[optB88-vdW//rev-vdW-DF2] SiCl4* → SiCl3* + Cl* on Si-terminated HfSi(210) (b < c < a) (remark: the same calculation in rev-vdW-DF2 missed its lab check; the saddle is mainly another motion than the bond's breaking): activation barrier relative to the adsorbed reactant = 0.26 eV, energy of the activated complex relative to the reactant in the gas phase = -0.48 eV
[RPBE//rev-vdW-DF2] MoCl* dissociation to Mo* and Cl* on Mo(110) at a preadsorbed Si coverage of 14.3 nm⁻², 1.12 nm² cell (remark: the surface itself rearranges; the barrier may be too high, as the path starts above the reactants' lowest state): activation barrier relative to the adsorbed reactant = 0.68 eV, reverse barrier referenced to the products adsorbed separately = 0.46 eV
[RPBE//rev-vdW-DF2] SiO* dissociation to O* and Si* on the Rh(111) surface: activation barrier relative to the adsorbed reactant = 1.40 eV, energy of the activated complex relative to the reactant in the gas phase = -1.09 eV
[optB88-vdW//rev-vdW-DF2] the reaction Mo(cyclo[CCHCHCHCHCH])(C6H6)* → Mo(C6H6)* + cyclo[CCHCHCHCHCH]* on Mo/N-terminated β-Mo2N(001) (remark: the same calculation in rev-vdW-DF2 missed its lab check; a much lower path may exist): activation barrier relative to the adsorbed reactant = 1.78 eV
[r²SCAN+rVV10//rev-vdW-DF2] dissociation of adsorbed PH into adsorbed H and P on the Ru/Si-terminated (110) surface of CsCl-type RuSi (remark: the same calculation in rev-vdW-DF2 missed its lab check): activation barrier relative to the adsorbed reactant = 0.03 eV
[RPBE//rev-vdW-DF2] loss of one H atom from adsorbed CH3C(CH2)NH2 to the surface, forming CH3C(CH)NH2* and H*, on Si-terminated CoSi2(111): activation barrier relative to the adsorbed reactant = 0.69 eV, energy of the activated complex relative to the reactant in the gas phase = 0.32 eV
[optB88-vdW//rev-vdW-DF2] SiClI(ads) → SiCl(ads) + I(ads) on Si-terminated RhSi(011) (MnP type, axes b < a < c) (remark: the same calculation in rev-vdW-DF2 missed its lab check): activation barrier relative to the adsorbed reactant = 0.36 eV
[RPBE//rev-vdW-DF2] fluorine transfer from adsorbed PF3 to the Si-terminated (10-11) surface of hexagonal MoSi2 to form adsorbed PF2: activation barrier relative to the adsorbed reactant = 0.49 eV, energy of the activated complex relative to the reactant in the gas phase = 0.09 eV